Computed values

CoPt2RhO5 (Imm2) by r2SCAN+U → volume 11.5 Å³ per atom
AuI (F-43m) by r2SCAN+rVV10 → density 8.17 g/cm³, energy above competing phases 196 meV/atom, cohesive energy 2.47 eV/atom, states at Fermi level 0.00 per eV per atom [lab value: AuI (P42/ncm): cohesive energy 501 kJ/mol (heats of formation); AuI (tetragonal, P42/ncm): density 8.25 g/cm³]
Bi2PbPo4 (R-3m) by HSE06+D3 (remark: without spin-orbit coupling) → calculated band gap 0.17 eV
MnS (P63/mmc) by HSE06 hybrid DFT → calculated least direct gap 2.98 eV
W6Mo (R-3m), (10-17) surface by r2SCAN+D4 → surface energy 3.76 J/m²
PdCs2Se16 (P-4b2) by r2SCAN+rVV10 → calculated band gap 1.11 eV
SiP2O7 (P63/m) by G₀W₀@r2SCAN → calculated least direct gap by G0W0 with spin-orbit coupling 10.07 eV, calculated excess of the least direct gap over the band gap by G0W0 with spin-orbit coupling 0.00 eV
Sn4Te3Se (Pm), temperature: 900, bands: hse06, carriers: electrons, doping: 19 by r2SCAN's bands fitted to HSE06's (with spin-orbit coupling) → band gap of the bands used, in HSE06 with spin-orbit coupling 0.64 eV
SrZrN2 (R-3m), temperature: 300, bands: hse06, carriers: electrons, doping: 19 by r2SCAN's bands fitted to HSE06's (with spin-orbit coupling) → band gap of the bands used, in HSE06 with spin-orbit coupling 1.13 eV
Fe2CsTe2 (Cmmm) by r2SCAN meta-GGA → shear modulus 18 GPa, Young's modulus 45 GPa
SnBi2S4 (Pnma), gap: HSE06, wavelength: 365, period: 100, width: 30, height: 150 by Meep, on r2SCAN with the gap of HSE06 → wire-grid extinction ratio at 365 nm 62.4 dB, wire-grid transmittance at 365 nm 57 %
TiKAs (P4/nmm) by r2SCAN+rVV10, from the Fermi surface → mean plasma frequency 0.90 eV
Ta3Sr2KO9 (P4/mmm) by r2SCAN meta-GGA → least plasma energy over polarisations 4.01 eV, ratio of the second-greatest to the greatest of the three principal plasma energies 1, share of sunlight that a flat surface absorbs 40 %, transmittance of daylight through a film 10 nm thick 97 %, plasmonic quality −ε1/ε2 at 633 nm 2.30, reflectance at 633 nm 66 %
SnIn2ZnAs4 (I-4) by HSE06 hybrid DFT → highest vibration at Γ, without the longitudinal shift, in HSE06 236 cm⁻¹, strength of the strongest infrared line in HSE06 548 km/mol per formula unit, strength per volume of all the infrared lines in HSE06 7.30 km/mol per Å³, share of the strongest infrared line in the strength of all, in HSE06 35 %, frequency of the strongest infrared line in HSE06 227 cm⁻¹
SrAuSb (P63/mmc) by r2SCAN, with independent particles → film's extinction coefficient k at 365 nm 2.07, film's refractive index n at 365 nm 2.23
Nb4As3N (P63/mmc), (10-13) slab by r2SCAN meta-GGA → surface energy 1.83 J/m²